We ran r2SCAN+rVV10 on AuRb6Br2Cl3 (C2/m) and found that its b-axis hole mass mh,b is 1.2 m_0. We ran r²SCAN on LaZrF7 (lanthanum zirconium fluoride) (P21) and found that its elastic constant C46 is 1.9 GPa. When NiV2O6 (C2/c) is calculated with r2SCAN+U, the magnetic moment is 0.2 μ_B/atom. We ran r²SCAN on La2CuRuO6 (lanthanum copper ruthenium oxide) (C2/m) and found that its saturation magnetization is 0.28 T and its spin polarization at EF is -100 %. When Li2CoGaF8 (lithium cobalt gallium fluoride) (Cmmm) is calculated with r2SCAN+U, the Bader partial charge averaged over Li sites is 0.92 e, the Bader partial charge averaged over Co sites is 1.99 e, the Bader partial charge averaged over Ga sites is 2.20 e and the Bader partial charge averaged over F sites is -0.75 e. When 2H-SiC (P63mc) is calculated with r²SCAN, the effective hole mass parallel to the ab plane is 1.1 m_0 and the m*h,∥c is 1.4 m_0. Measurements on SiC (4H, P63mc) find a hole mass of 0.66 m_e (in the basal plane) and a hole mass of 1.75 m_e (along c, 298 K). When NdNiC2 (neodymium nickel carbide) (Amm2) is calculated with r²SCAN, the incompressibility is 154 GPa. When intermetallic SrMg2Al2 (I4/mmm) is calculated with r²SCAN, the Bader partial charge averaged over Sr sites is 1.34 e, the Bader partial charge averaged over Mg sites is 1.30 e and the Bader partial charge averaged over Al sites is -1.98 e. When KRaP (potassium radium phosphide) (Pnma) is calculated with r2SCAN+rVV10, the zz component of the P electric-field-gradient tensor in its principal axis system is 1.33 ×10²¹ V/m² and the η of the EFG at P is 0.77. We ran r²SCAN on Na2PtB2O6 (R-3) and found that its effective hole mass parallel to the ab plane is 3.1 m_0 and its m*h,∥c is 2.6 m_0. When CrSCl (Pmmn) is calculated with r2SCAN+rVV10, the in-plane electron effective mass is 0.38 m_0, the electron effective mass for density of states calculations is 2.7 m_0, the effective density of states in the conduction band at 300 K is 1.1e+20 per cm³, the splitting between the lowest CB and the next like-spin CB is 0.00 eV, the energy separation to the opposite-spin conduction band minimum is 1.02 eV and the valence-band hole effective mass is 0.92 m_0. When intermetallic Sm4Mg3Co2 (P2/m) is calculated with r²SCAN, the elastic constant C11 is 60.1 GPa, the elastic constant C12 is 36.2 GPa, the elastic constant C13 is 34.1 GPa, the elastic constant C22 is 68.4 GPa, the elastic constant C23 is 33.8 GPa and the elastic constant C33 is 57.2 GPa. We ran r2SCAN+rVV10 on KAg2NbBr8 (P-1) and found that its mean K Bader volume is 22.1 Å³, its mean Ag Bader volume is 22.5 Å³, its mean Nb Bader volume is 12.3 Å³ and its mean Br Bader volume is 35.5 Å³. We ran r2SCAN shifted to the HSE06 gap + spin-orbit coupling on BiTa7O19 (bismuth tantalum oxide) (P-6c2) and found that its n⊥c (λ = 589 nm) is 2.31 and its refractive index for 589 nm light polarised parallel to the c-axis is 2.36. When Ga5As2PS3 (Pmm2) is calculated with r²SCAN, the number of electrons in occupied 4s states per Ga atom is 1.0, the centre of gravity of the occupied Ga 4s states with respect to the top of the valence band is -7.28 eV, the number of electrons in occupied 4p states per Ga atom is 1.8, the number of electrons in occupied 4s states per As atom is 1.4, the centre of gravity of the occupied As 4s states with respect to the top of the valence band is -10.86 eV and the number of electrons in occupied 4p states per As atom is 3.7. When V2H3P4O16 (P1) is calculated with HSE06, the calculated min. direct gap is 2.34 eV.